Simulation summary

Compound  Case  Method  Result
an intermediate of the gas-phase ligand exchange Ir(EtCp)(CO)2 + AlH3 → IrH(CO)2 + AlH2(EtCp)  singlet, with both the old and the new bonds  ωB97X-D3(BJ)  Al–C distance (bond formed in the reaction) 2.17 Å; MBO of the Al–C bond that forms in the reaction 0.82
gaseous AlMe2(NC4H8)  name: dimethyl(pyrrolidino)aluminium  ωB97X-D3(BJ)  Al(center)–C(ligand) distance 1.954 Å; d(Al–N) 1.776 Å; bond angle ∠(C–Al–C) 125 deg; angle C-Al-N 117 deg
vapor-phase ligand metathesis of Al(CH₃)₂Cl with BBr₃ giving Al(CH₃)BrCl and BBr₂CH₃  -  ωB97X-D3(BJ)  Al–C bond distance (reacting bond, first reactant) 1.94 Å; first-reactant Mayer bond order for the Al–C bond that undergoes reaction 1.10; Hirshfeld partial charge on the Al atom of the first reactant 0.58 e; bond distance d(B–Br) (reactant 2, reacting bond) 1.89 Å; Mayer bond index for the B-Br bond that reacts in the second reactant 1.38; Hirshfeld charge of the boron atom in the second reactant 0.09 e
vapor-phase ligand metathesis of AlH(CH₃)Cl with SiH₄ giving AlH₂Cl and SiH₃CH₃  -  ωB97X-D3(BJ)  Al–C bond distance (reacting bond, first reactant) 1.94 Å; first-reactant Mayer bond order for the Al–C bond that undergoes reaction 1.10; Hirshfeld partial charge on the Al atom of the first reactant 0.55 e; bond distance d(Si–H) (reactant 2, reacting bond) 1.48 Å; Mayer bond index for the Si-H bond that reacts in the second reactant 0.96; Hirshfeld charge of the silicon atom in the second reactant 0.29 e